When neutral Rh_Zn in spinel zinc rhodium oxide (56-atom host supercell) is calculated with PBE (remark: doubtful), the largest spin moment on one atom is 1.429 μB. We ran PBE on neutral V_O (site 1 of 3) in α-bismuth triborate (C2, #5) (30-atom host supercell) and found that its mean outward shift of the defect site's first shell of neighbours is -0.294 Å and its largest shift of a host atom is 0.374 Å. We ran PBEsol on trigonal Ge3SSeTe (P3m1, #156) and found that its lattice constant a is 3.952 Å and its lattice constant c is 9.860 Å. We ran PBE on orthorhombic WNb(100) (Cmmm, #65) (8.0 Å slab) and found that its density of states within about 0.2 eV of the Fermi level is 0.981 states/eV per atom.